DFT results

Q: What does r²SCAN give for orthorhombic Fr2SnO3 in Cmcm?
A: The ΔE(VB1–VB2) is 0.00 eV.

Q: What does r²SCAN give for monoclinic Y3IrSn3 in C2/m?
A: The average volume of yttrium atoms by Bader partitioning is 17.3 Å³, the average volume of iridium atoms by Bader partitioning is 28.6 Å³ and the average volume of tin atoms by Bader partitioning is 31.6 Å³.

Task: estimate the r²SCAN result for tetragonal Zr5RuRh4 in P4/mmm.
Answer: g(E_F) 0.84 per eV per atom

Task: estimate the r²SCAN result for Cs2ZrF6 in P-3m1.
Answer: K/G 2.04, speed of sound (longitudinal) 3.05 km/s, transverse elastic wave velocity v_t 1.66 km/s, average speed of sound 1.85 km/s, T_Debye 205 K and minimum lattice contribution to the thermal conductivity 0.49 W/m-K

Q: What does r²SCAN give for Y2NiAu in P21/m?
A: The color coordinate L* is 81, the redness (a*) is -2, the color parameter b* is 4 and the chroma in the CIE L*a*b* colour space is 4.

Task: estimate the r²SCAN result for tetragonal Ag4Al in I4/m.
Answer: average volume of silver atoms by Bader partitioning 18.0 Å³ and average volume of aluminum atoms by Bader partitioning 11.9 Å³

Task: estimate the r²SCAN result for orthorhombic Ni12ZnB5 in Immm.
Answer: Re ε_r at 633 nm wavelength -6.9 and ε″(633 nm) 22

Q: What does r²SCAN give for monoclinic CoIr2Ge4 in C2/m?
A: The elastic modulus c44 is 72.8 GPa, the elastic modulus c55 is 72.4 GPa, the elastic modulus c66 is 79.8 GPa, the elastic modulus c15 is -20.0 GPa, the elastic modulus c25 is -11.2 GPa and the elastic modulus c35 is 16.5 GPa.

Q: What does r²SCAN with spin–orbit coupling give for rhombohedral NaSr3BiO6 in R-3c?
A: The SOC-corrected r2SCAN band gap is 2.55 eV.

Q: What does r²SCAN give for cubic Ba2CaBiO6 in Fm-3m?
A: The EFG V_zz (Ba) is 0.00 ×10²¹ V/m², the EFG V_zz (Ca) is 0.00 ×10²¹ V/m², the EFG V_zz (Bi) is 0.00 ×10²¹ V/m², the EFG V_zz (O) is 5.23 ×10²¹ V/m², the η of the EFG at O is 0.00 and the magnitude of C_Q(O) is 3.24 MHz.

Q: What does r²SCAN give for orthorhombic BeSnN2 in Pna21?
A: The hole effective mass along the b axis is 0.48 m0, the m*_h,a is 1.9 m0 and the c-axis hole effective mass is 2.0 m0.

Q: What does r²SCAN give for tetragonal Ca2In8Ga in P4/mmm?
A: The plasma frequency is 5.49 eV, the √⟨v_F²⟩ is 8.52 ×10⁵ m/s, the product of resistivity and mean free path is 15.0 ×10⁻¹⁶ Ω m², the lowest free-carrier plasma energy is 4.93 eV, the largest principal plasma frequency is 5.75 eV and the product of resistivity and electron mean free path along the most favourable axis is 14.4 ×10⁻¹⁶ Ω m².

Q: What does r²SCAN give for tetragonal Ag2CuGeSe4 in I-4?
A: The (ρλ)_max (worst transport axis) is 29.8 ×10⁻¹⁶ Ω m².

Task: estimate the r²SCAN result for orthorhombic CoNi6Pt5 in Immm.
Answer: site-projected magnetic moment of Co 2.15 μ_B

Q: What does r²SCAN give for LaCu3Si2 in C2/m?
A: The number of electrons in occupied 3p states per Si atom is 3.3 and the band center ε_3p − E_F of occupied Si states is -3.18 eV.

Q: What does r²SCAN give for monoclinic Rh4Ge3As in Pm?
A: The EFG V_zz (As) is -9.07 ×10²¹ V/m², the η of the EFG at As is 0.27, the magnitude of C_Q(As) is 68.2 MHz and the highest ν_NQR(As) is 34.5 MHz.

Q: What does r²SCAN give for Sr4Ag5Zn2 in P2/m?
A: The optical absorption per unit volume of a small spherical particle in water between 400 and 700 nm is 31 μm²/μm³ and the optical absorption per unit volume of a small spherical particle in water between 700 and 1350 nm is 6.8 μm²/μm³.

Task: estimate the HSE result for monoclinic Pb3Se2I2 in C2/m.
Answer: computed smallest valence-to-conduction band separation at the same k-point 1.72 eV, bandgap calculated with spin–orbit coupling (SOC) 1.08 eV and computed direct band gap with SOC 1.10 eV

Q: What does r²SCAN+rVV10 give for tetragonal Tl5Po2Cl in I4/mcm?
A: The occupied Cl 3p band centre relative to the VBM is -3.30 eV.

Task: estimate the r²SCAN result for tetragonal YNi2Sb2 in P4/nmm.
Answer: first-neighbor distance r(Ni–Sb) 2.46 Å and first-neighbor distance r(Y–Ni) 3.20 Å

Task: estimate the r²SCAN+rVV10 result for monoclinic BiNiIn2S6 in P21/m.
Answer: average partial charge on bismuth by Bader partitioning 1.35 e, average partial charge on nickel by Bader partitioning 0.75 e, average partial charge on indium by Bader partitioning 1.43 e and average partial charge on sulfur by Bader partitioning -0.83 e

Task: estimate the r²SCAN result for orthorhombic BaSrPdSi3 in Fmmm.
Answer: number of electrons in occupied 5p states per Ba atom 6.0, band center ε_5p − E_F of occupied Ba states -13.20 eV, number of electrons in occupied 4d states per Pd atom 9.4, band center ε_4d − E_F of occupied Pd states -3.12 eV, number of electrons in occupied 3p states per Si atom 3.3 and band center ε_3p − E_F of occupied Si states -2.53 eV

Task: estimate the r²SCAN result for MgSnO3 in R3c.
Answer: pressure coefficient of the band gap dE_g/dP 45.6 meV/GPa, computed hydrostatic deformation potential of the gap (dE_g/dlnV) -7.99 eV, computed volume deformation potential of the minimum direct band gap -8.02 eV and bulk modulus (K) 175 GPa

Task: estimate the r²SCAN result for monoclinic Na3Sc2InS6 in C2/m.
Answer: electron DOS mass m_de 1.8 m0, conduction band effective density of states N_c at 300 K 6.2e+19 cm⁻³, energy difference between the first and second conduction bands 0.62 eV, hole mass 1.2 m0, valence-band density-of-states effective mass 2.3 m0 and VB effective density of states at 300 K 8.9e+19 cm⁻³